Simulation summary

compound	space group	system	theory	remark	specific surface energy [J m⁻²]
orthorhombic nickel germanide(2 1 0) surface	-	spin-restricted	r²SCAN+rVV10	-	1.73
Ac5Pt2O12	C2/m	(10-1) surface	DFT-r2SCAN	-	0.93
ScHfN	P3m1	(10-11) surface	DFT-r2SCAN	-	1.53
MoVHf(0 3 1) surface	Imma	-	DFT-r2SCAN	-	2.82
GaSr₂SbO₆(101̄4) surface	R3̄	-	DFT-r2SCAN	-	1.41
SnHgRb₂Te₄(1 0 0) surface	I4̄2m	-	DFT-r2SCAN	-	0.19
Sn₃Sr₉O₂(011̄1) surface	P3̄m1	-	DFT-r2SCAN	perhaps lowered by a distortion	0.65
Zn₉AgMn₂(1 1 1) surface	P4/mmm	-	DFT-r2SCAN	-	1.16
Pd₄Sr₂As₃(1 1 8) surface	I4̄m2	-	DFT-r2SCAN	-	0.93
Li2PdIn	F-43m	(110) surface	DFT-PBEsol	-	0.96
Al₂Fe₃Si₃(0 1 0) surface	P1̄	spin-restricted	DFT-r2SCAN	-	2.00
CoNb₄Si(2 1 1) surface	P4/mcc	spin-restricted	DFT-r2SCAN	-	2.53
Ni₄ScP₃(1 0 0) surface	Pnma	-	DFT-r2SCAN	-	1.46
L12 In₃Yb(2 1 1) surface	-	-	DFT-r2SCAN	-	0.85
Ga₂Fe₅Si(1 0 0) surface	P4/mmm	-	DFT-r2SCAN	-	1.39
NbReSi	Ima2	(101) surface	DFT-r2SCAN	-	2.26
AlNiTh(213̄0) surface	P6̄2m	spin-restricted	DFT-r2SCAN	-	1.56
OsGe₂ (osmium digermanide)	C2/m	(1 1 1) face	DFT-r2SCAN	-	1.46
Ga₂Cu₂TeSe₃(1 1 1̄) surface	C2	-	DFT-r2SCAN	-	0.39
Ta2PtBe2	P4/mbm	(210) surface	DFT-r2SCAN	-	3.23
BiCaO₃(1 1 2̄) surface	P2₁/c	-	r²SCAN+rVV10	-	1.00
Ta₂AlO₆(0 1 0) surface	Cmmm	-	DFT-r2SCAN	-	0.86
Sn₃ZnBa(2 1 3) surface	I4mm	-	DFT-r2SCAN	-	0.49
In₂Cu₂Se₃S(1 1 1̄) surface	C2	-	DFT-r2SCAN	-	0.43